Calculated properties

SiO₂ on 4H-SiC(0001) and (000-1), C atom (bonded to 4 Si at 1.87 to 1.88 Å; 3.2 Å from the defect's centre; 3.8 Å into the 4H-SiC from the interface at the Si face (0001) of 4H-SiC) at a C vacancy (charge 0; 6.4 Å into the 4H-SiC from the interface at the Si face (0001) of 4H-SiC) in a stack | HSE06 (remark: one small model of the interface) | carbon partial atomic charge (IAO scheme, ground state): -1.05 e